Computed values

α-cristobalite SiO$_{2}$(101) with a single-silanol surface concentration of 4.9 × 10¹⁴ cm⁻², reaction O-W(NtBu)2(NMe2)* + H2O + H2O → O-W(NtBu)2(OH)* + HNMe2 + H2O (co-reactant's ligand exchange; following O-H* + W(NtBu)2(NMe2)2 → O-W(NtBu)2(NMe2)* + HNMe2; the grafted W is bonded to one O of the surface), A$_{cell}$ = 1.63 nm²
functional: HSE06-D3(BJ)//r²SCAN+rVV10
lowest unoccupied level of the slab (after the step, with any gaseous product gone, relative to vacuum): -1.54 eV